We ran r2SCAN+SOC on rhombohedral Ge7 Si3 [R3m, No. 160] (+2% isotropic strain within the (0001) plane) and found that its energy relative to the unstrained cell is 10.26 meV/atom and its mean in-plane stress, positive in tension is 3.604 GPa.

When Mg2CuGaSe4 [I-42m] (+0.8% uniaxial strain along [110]) is calculated with PET-OMat-S (machine-learned potential), the energy relative to the unstrained cell is 0.309 meV/atom and the uniaxial stress, positive in tension is 0.487 GPa.

When orthorhombic Cu1 O2 Sr1 [Cmcm, No. 63] (-2% isotropic strain within the (010) plane) is calculated with DFT-HSE06, the energy relative to the unstrained cell is 5.726 meV/atom and the mean in-plane stress, positive in tension is -3.345 GPa.

We ran DFT-r2SCAN on monoclinic Ag1 Cs1 K1 Sb1 [P2₁/m, No. 11] (-2.4% isotropic strain within the (001) plane) and found that its energy relative to the unstrained cell is 2.320 meV/atom and its mean in-plane stress, positive in tension is -0.403 GPa.

When wurtzite beryllium sulphide (+2% biaxial strain in (0001), no Poisson relaxation) is calculated with DFT-PBEsol, the energy relative to the unstrained cell is 8.264 meV/atom and the mean in-plane stress, positive in tension is 4.559 GPa.

We ran r2SCAN+D3(BJ) on monoclinic Mg2 O1 S3 Sn1 [Cm, No. 8] (sheared by +5.4% between the [001] and [010] axes) and found that its energy relative to the unstrained cell is 3.696 meV/atom and its shear stress is 1.047 GPa.

When tetragonal Bi3 O2 S3 [I4/mmm, No. 139] (+2.4% isotropic strain within the (001) plane) is calculated with rVV10, the energy relative to the unstrained cell is 12.84 meV/atom and the mean in-plane stress, positive in tension is 3.840 GPa.

When monoclinic Ba2 Li2 S5 Zr1 [C2/m, No. 12] (+1% isotropic strain within the (001) plane) is calculated with r2SCAN+D3(BJ), the energy relative to the unstrained cell is 1.512 meV/atom and the mean in-plane stress, positive in tension is 1.040 GPa.

We ran CHGNet 0.3.0 (machine-learned potential) on tetragonal Ge1 Li2 Mg1 Te4 [I4̄, No. 82] (+2% biaxial strain in (001), no Poisson relaxation) and found that its energy relative to the unstrained cell is 3.437 meV/atom and its mean in-plane stress, positive in tension is 0.857 GPa.

When cubic copper(I) tetracyanoborate [P4̄3m, No. 215] (+1.2% isotropic strain within the (111) plane) is calculated with r2SCAN+D3(BJ), the energy relative to the unstrained cell is 0.721 meV/atom and the mean in-plane stress, positive in tension is 0.647 GPa.

We ran DFT (LDA) on hexagonal Rb1 Sc1 Te2 [P6₃/mmc, No. 194] (-0.8% isotropic strain within the (0001) plane) and found that its energy relative to the unstrained cell is 1.074 meV/atom and its mean in-plane stress, positive in tension is -0.551 GPa.

When tetragonal Al2 Ge1 Mg1 N4 [I4̄2m, No. 121] (+3% biaxial strain in (100), no Poisson relaxation) is calculated with AM05, the energy relative to the unstrained cell is 23.29 meV/atom and the mean in-plane stress, positive in tension is 10.60 GPa.

When WC-type molybdenum monocarbide (+2% isotropic strain within the (101̄0) plane) is calculated with PET-OMAD-S (machine-learned potential), the energy relative to the unstrained cell is 17.36 meV/atom and the mean in-plane stress, positive in tension is 13.33 GPa.

We ran DFT (LDA) on rhombohedral Bi3 In1 S6 [R3m, No. 160] (+1.5% isotropic strain within the (0001) plane) and found that its energy relative to the unstrained cell is 3.440 meV/atom and its mean in-plane stress, positive in tension is 1.536 GPa.

When rhombohedral As1 La1 S1 Sr1 [R3m, No. 160] (sheared by +1.8% between the [112̄0] and [0001] axes) is calculated with vdW-DF-cx, the energy relative to the unstrained cell is 1.381 meV/atom and the shear stress is 0.853 GPa.

When chalcopyrite CuBS₂ (ε_[001] = +4.5%, uniaxial) is calculated with DFT-PBEsol, the energy relative to the unstrained cell is 10.20 meV/atom and the uniaxial stress, positive in tension is 5.543 GPa.

We ran r2SCAN+rVV10 on α-germanium monoselenide [Pnma, No. 62] (-0.5% isotropic strain within the (001) plane) and found that its energy relative to the unstrained cell is 0.202 meV/atom and its mean in-plane stress, positive in tension is -0.266 GPa.

We ran vdW-DF-C09 on rock-salt cadmium sulphide (uniaxial strain ∥ [001]: +4.5%, transverse dimensions constant) and found that its energy relative to the unstrained cell is 16.77 meV/atom and its uniaxial stress, positive in tension is 5.465 GPa.

When cubic antiperovskite Sr₃SnO (ε_[001] = +0.8%, uniaxial) is calculated with SCAN, the energy relative to the unstrained cell is 0.479 meV/atom and the uniaxial stress, positive in tension is 0.691 GPa.

We ran r2SCAN+D3(BJ) on trigonal Mo3 S3 Se2 Te1 [P3m1, No. 156] (ε_[11̄00] = +0.8%, uniaxial) and found that its energy relative to the unstrained cell is 0.692 meV/atom and its uniaxial stress, positive in tension is 1.375 GPa.

When InS [Pnnm] (-0.5% biaxial strain in the (001) plane) is calculated with DFT-r2SCAN, the energy relative to the unstrained cell is 0.348 meV/atom and the mean in-plane stress, positive in tension is -0.457 GPa.

We ran DFT (LDA) on tetragonal Cl4 Cs2 Yb1 [I4/mmm, No. 139] (-0.75% isotropic strain within the (001) plane) and found that its energy relative to the unstrained cell is 0.755 meV/atom and its mean in-plane stress, positive in tension is -0.503 GPa.

We ran Tersoff (force field) on SiC [I212121] (-1% biaxial strain in the (001) plane) (remark: doubtful: it relaxed to a cell whose proportions differ from the given one's by over 8%) and found that its energy relative to the unstrained cell is 2.502 meV/atom and its mean in-plane stress, positive in tension is -3.622 GPa.

When orthorhombic In1 N4 Sc3 [Cmmm, No. 65] (+4.5% biaxial strain in (001), no Poisson relaxation) is calculated with DFT-r2SCAN, the energy relative to the unstrained cell is 66.50 meV/atom and the mean in-plane stress, positive in tension is 18.63 GPa.

When rhombohedral Al2 Ga1 N4 Sc1 [R3m, No. 160] (+2.25% biaxial strain in (0001), no Poisson relaxation) is calculated with SOGGA, the energy relative to the unstrained cell is 14.89 meV/atom and the mean in-plane stress, positive in tension is 8.942 GPa.

When Ruddlesden-Popper barium orthostannate (+0.8% isotropic strain within the (001) plane) is calculated with rev-vdW-DF2, the energy relative to the unstrained cell is 1.080 meV/atom and the mean in-plane stress, positive in tension is 1.512 GPa.

We ran vdW-DF-cx on rhombohedral Br6 Li2 Rb1 Sb1 [R3̄, No. 148] (-0.8% isotropic strain within the (0001) plane) and found that its energy relative to the unstrained cell is 0.499 meV/atom and its mean in-plane stress, positive in tension is -0.317 GPa.

When Ba2ScSbO6 [Fm-3m] (+0.75% biaxial strain in the (001) plane) is calculated with DFT-r2SCAN, the energy relative to the unstrained cell is 1.494 meV/atom and the mean in-plane stress, positive in tension is 2.254 GPa.

We ran DFT-r2SCAN on stannite Cu₂ZnSiTe₄ (ε_[110] = -0.75%, uniaxial) and found that its energy relative to the unstrained cell is 0.351 meV/atom and its uniaxial stress, positive in tension is -0.566 GPa.

We ran MACE-MPA-0+D3(BJ) (machine-learned potential) on A-type yttria (sheared by +5.4% between the [0001] and [112̄0] axes) and found that its energy relative to the unstrained cell is 10.91 meV/atom and its shear stress is 4.758 GPa.

We ran GFN1-xTB (tight binding) on monoclinic Ge6 Si3 Sn1 [Cm, No. 8] (sheared by +3.38% between the [010] and [100] axes) and found that its energy relative to the unstrained cell is 2.352 meV/atom and its shear stress is 0.915 GPa.

When zinc-blende magnesium telluride (+0.8% isotropic strain within the (001) plane) is calculated with DFT-PBEsol, the energy relative to the unstrained cell is 0.417 meV/atom and the mean in-plane stress, positive in tension is 0.258 GPa.